{"formula": "a-InZnO (In:Zn = 1:2)", "case": "Zn atom (bonded to 3 O; to 4 O without the defect; 2.50 Å from the defect) at an O vacancy with one H 4.2 Å away (charge -1; as H on metal; the missing O was bonded to 2 In and 2 Zn; the metals nearest to the vacant site are In at 1.6 Å, Zn at 2.0 Å, Zn at 2.5 Å, In at 3.1 Å and Zn at 3.3 Å)", "xc": "r²SCAN", "remark": "such values missed their lab check; a learned potential made the glass; it may ionize in a larger cell; metals trap two of the electrons, and in HSE06 such forms are almost never as stable as charge +1", "quadrupole coupling C_Q of ⁶⁷Zn [MHz]": 40.4, "field-gradient asymmetry η": 0.28}
{"formula": "a-GaZnO (Ga:Zn = 1:2)", "case": "Zn atom (bonded to 4 O; 3.23 Å from the defect) at an O vacancy (charge +2; the missing O was bonded to 1 Ga and 2 Zn; nearest metals Zn at 2.0 Å, Ga at 2.0 Å, Zn at 2.2 Å, Ga at 3.2 Å and Zn at 3.2 Å)", "xc": "LAK on r²SCAN geometries", "remark": "such values missed their lab check; a learned potential made the glass; includes a lasting rearrangement of the glass", "quadrupole coupling C_Q of ⁶⁷Zn [MHz]": -9.3}
{"formula": "amorphous Ga-Zn oxide (Ga:Zn = 1:5)", "case": "Zn atom (bonded to 5 O; to 4 O without the defect; 3.67 Å from the defect) at interstitial H (charge -1; as H on metal; nearest metals Zn at 1.6 Å, Zn at 1.7 Å, Zn at 2.7 Å, Zn at 2.9 Å and Zn at 3.0 Å)", "xc": "LAK on r²SCAN geometries", "remark": "such values missed their lab check; a learned potential made the glass; usually not the lowest form at this charge; includes a lasting rearrangement of the glass; the sign means little, as η is near 1", "quadrupole coupling C_Q of ⁶⁷Zn [MHz]": 16.0}
{"formula": "amorphous In-Zn oxide (In:Zn = 1:5)", "case": "Zn atom (bonded to 3 O; 3.72 Å from the defect) at an O vacancy (charge 0; the missing O was bonded to 4 Zn; nearest metals Zn at 1.6 Å, Zn at 1.7 Å, Zn at 1.8 Å, Zn at 2.0 Å and Zn at 3.4 Å)", "xc": "r²SCAN", "remark": "such values missed their lab check; a learned potential made the glass", "quadrupole coupling C_Q of ⁶⁷Zn [MHz]": 51.2, "field-gradient asymmetry η": 0.43}